Simulation summary

compound, case, method, remark, calculated band gap (counting any defect levels) [eV]
antipolar orthorhombic (Pbca) Hf0.5Zr0.5O2 co-doped with 12.5 cat.% Y and 6.25 cat.% Mo, "stress-free, one quasi-random Hf13Zr13Y4Mo2O64 cell", DFT (LDA), not checked against measurements, 1.8